Simulation summary

At the r2SCAN+rVV10 level, a 2-atom Ru cluster on W(110), with half a layer of O in threefold hollows (2×1) (lowest form found, including any reaction with the surface) (remark: may include a change of the surface itself; it reacts with the surface, and a lower structure may well be missing) shows a shortest distance to a surface W atom of 2.36 Å, a net Bader charge on the cluster of -0.92 e and a net Hirshfeld spin moment on the cluster of 1.0 μB.